Calculated properties

r²SCAN+rVV10 run on Na2MoO4 (Fd-3m), (100) surface (remark: about 0.7 eV more on a face of like energy) finished: semilocal EA = 1.99 eV, ionization potential (semilocal DFT) = 6.86 eV
r2SCAN meta-GGA run on ilmenite KSbO3 (0001) surface finished: semilocal EA = 0.56 eV, ionization potential (semilocal DFT) = 4.21 eV
r²SCAN+rVV10 run on rhombohedral RbAsF6 (11-20) surface (R-3) finished: semilocal EA = 3.38 eV, ionization potential (semilocal DFT) = 10.07 eV
r2SCAN meta-GGA run on CaNb2O6 (Pm-3), (111) surface (remark: about 2.3 eV less on a face of like energy; the crystal distorts in a learned potential) finished: semilocal EA = 5.33 eV, ionization potential (semilocal DFT) = 7.65 eV
r²SCAN+rVV10 run on defect chalcopyrite ZnIn2Se4 (100) surface (remark: about 0.4 eV less on a face of like energy) finished: semilocal EA = 5.14 eV, ionization potential (semilocal DFT) = 6.61 eV
r²SCAN+rVV10 run on tetragonal mercury zinc telluride (Hg3ZnTe4) (I-42m), (001) facet finished: semilocal EA = 4.75 eV, ionization potential (semilocal DFT) = 4.90 eV
r²SCAN+rVV10 run on monoclinic GePN3 (100) surface (P21) (remark: about 1.4 eV less on a face of like energy) finished: semilocal EA = 4.06 eV, ionization potential (semilocal DFT) = 8.52 eV
r2SCAN meta-GGA run on weberite-type Y3TaO7 (011) surface (C2221) finished: semilocal EA = 2.44 eV, ionization potential (semilocal DFT) = 6.57 eV
r²SCAN+rVV10 run on rhombohedral magnesium mercury telluride (MgHgTe2) (R3m), (11-20) facet (remark: about 0.3 eV more on a face of like energy) finished: semilocal EA = 4.77 eV, ionization potential (semilocal DFT) = 5.39 eV
r²SCAN+rVV10 run on cubic zinc nitride (Zn3N2) (Ia-3), (111) facet finished: semilocal EA = 3.89 eV, ionization potential (semilocal DFT) = 4.02 eV
r²SCAN+U run on monoclinic lead tungsten oxide (Pb2WO5) (C2/m), (11-1) facet finished: semilocal EA = 2.23 eV, ionization potential (semilocal DFT) = 5.59 eV
r²SCAN+rVV10 run on trigonal Sc2TeO6 (03-32) surface (P321) (remark: about 0.4 eV more on a face of like energy) finished: semilocal EA = 3.72 eV, ionization potential (semilocal DFT) = 7.59 eV
r²SCAN+rVV10 run on orthorhombic HgC3N2H6Cl2 (113) surface (Fddd) (remark: about 0.5 eV less on a face of like energy) finished: semilocal EA = 3.94 eV, ionization potential (semilocal DFT) = 6.73 eV
r²SCAN+rVV10 run on tetragonal Ag2CdSiTe4 (001) surface (I-42m) finished: semilocal EA = 3.99 eV, ionization potential (semilocal DFT) = 4.77 eV
r²SCAN+rVV10 run on cubic zinc beryllium selenide (Zn3BeSe4) (P-43m), (110) facet finished: semilocal EA = 3.42 eV, ionization potential (semilocal DFT) = 6.01 eV
r²SCAN+rVV10 run on tetragonal Tl2ZnGeTe4 (110) surface (I-42m) (remark: about 1.0 eV more on a face of like energy) finished: semilocal EA = 3.85 eV, ionization potential (semilocal DFT) = 4.31 eV
r²SCAN+rVV10 run on calcite-type InBO3 (10-14) surface finished: semilocal EA = 4.04 eV, ionization potential (semilocal DFT) = 7.67 eV
r²SCAN+rVV10 run on tetragonal strontium hafnium oxide (Sr4Hf3O10) (I4/mmm), (001) facet finished: semilocal EA = 0.51 eV, ionization potential (semilocal DFT) = 4.81 eV
r²SCAN+rVV10 run on beta-GaO(OH), (010) facet finished: semilocal EA = 1.35 eV, ionization potential (semilocal DFT) = 5.62 eV
r²SCAN+rVV10 run on orthorhombic LuSeBr (001) surface (Pmmn) finished: semilocal EA = 3.99 eV, ionization potential (semilocal DFT) = 6.55 eV
r2SCAN meta-GGA run on orthorhombic samarium gallium oxide (Sm3GaO6) (Cmc21), (110) facet (remark: 4f levels left out) finished: semilocal EA = 1.06 eV, ionization potential (semilocal DFT) = 5.40 eV
r²SCAN+rVV10 run on hexagonal CdS (10-10) surface finished: semilocal EA = 4.69 eV, ionization potential (semilocal DFT) = 6.34 eV; vs lab value: CdS (P63mc): electron affinity = 4.5 eV (n-type), ionisation energy = 7.21 eV
r2SCAN meta-GGA run on AgBiW2O8 (C2/m), (110) surface (remark: about 1.0 eV less on a face of like energy) finished: semilocal EA = 3.72 eV, ionization potential (semilocal DFT) = 6.67 eV
r²SCAN+rVV10 run on alpha-HfW2O8 (210) surface (remark: a learned potential puts a cut that couldn't be used 0.23 J/m² lower) finished: semilocal EA = 4.34 eV, ionization potential (semilocal DFT) = 8.74 eV
r²SCAN+rVV10 run on triclinic bismuth niobium oxide (BiNbO4) (P-1), (001) facet (remark: about 0.6 eV less on a face of like energy) finished: semilocal EA = 3.99 eV, ionization potential (semilocal DFT) = 6.95 eV
r²SCAN+rVV10 run on BaYCuTe3 (Cmcm), (130) surface (remark: about 1.0 eV more on a face of like energy) finished: semilocal EA = 3.28 eV, ionization potential (semilocal DFT) = 4.04 eV
r²SCAN+rVV10 run on cubic Zn4TeS3 (110) surface (P-43m) finished: semilocal EA = 4.19 eV, ionization potential (semilocal DFT) = 5.89 eV
r²SCAN+rVV10 run on AgOF (Immm), (001) surface finished: semilocal EA = 5.01 eV, ionization potential (semilocal DFT) = 5.68 eV
r²SCAN+rVV10 run on monazite PrPO4 (010) surface (remark: 4f levels left out) finished: semilocal EA = 1.13 eV, ionization potential (semilocal DFT) = 7.46 eV
r²SCAN+rVV10 run on orthorhombic magnesium vanadium oxide (MgV2O5) (Cmcm), (011) facet finished: semilocal EA = 4.45 eV, ionization potential (semilocal DFT) = 6.09 eV
r²SCAN+rVV10 run on orthorhombic Cu2CdSiS4 (010) surface (Pmn21) finished: semilocal EA = 3.78 eV, ionization potential (semilocal DFT) = 5.24 eV
r²SCAN+rVV10 run on monoclinic Li2BeSiO4 (010) surface (Pc) finished: semilocal EA = 0.17 eV, ionization potential (semilocal DFT) = 7.08 eV